Calculated properties

We ran r²SCAN on TiCu₃ (P4/mmm) (remark: doubtful) and found that its electronic DOS in a window of about ±0.4 eV centered on the Fermi energy is 1.057 states/eV per atom, its near-E_F spin polarization is 31.60 % and its largest local spin magnetic moment μ_spin is 0.952 μ_B.
When 1T-hafnium disulfide (P3̄m1) (at 2 GPa) is calculated with HSE06+D3, the V/N is 21 Å^3/atom.
We ran GGA-PBEsol on Ga₃AlBAs₅ (R3m) and found that its ΔE_f is -0.2 eV atom⁻¹.
When InAlPAs (Pmm2) ([001] axis strained uniaxially by +1.5%) is calculated with HSE, the theoretical E_g (direct) is 1.589 eV, the strain energy per atom is 1.183 meV/atom and the uniaxial tensile stress (negative in compression) is 1.062 GPa.
When Sn₂SiGe₂ (Cm) is calculated with GGA-PBEsol, the V/N is 27 Å^3/atom.
We ran GGA-PBEsol on ZrTiMo (I4mm) and found that its bulk resistivity × MFP, c direction is 13.64 10⁻¹⁶ Ω m².
We ran DFT-LDA on tin disulfide (Pnnm) and found that its V/N is 23 Å^3/atom.
When In₄Ga₂P₃As₃ (P3m1) (at 1 GPa) is calculated with PET-OMat-S (machine-learned potential) (remark: without LO-TO splitting), the highest-frequency Γ mode without LO–TO splitting is 346 1/cm.
We ran MACE-MPA-0 (machine-learned potential) on Cs₆B₂AsP₃ (P1) and found that its V/N is 38 Å^3/atom.
We ran r²SCAN on CsVN₂ (Fd3̄m) (remark: without LO-TO splitting) and found that its highest-frequency Γ mode without LO–TO splitting is 1036 1/cm.
When Ti₂Mo₂Rh (I4/mmm) is calculated with vdW-DF2, the theoretical band gap is 0.0 eV.
When ZrSn₃Se₈ (R3̄m) is calculated with rVV10, the V/N is 27 Å^3/atom.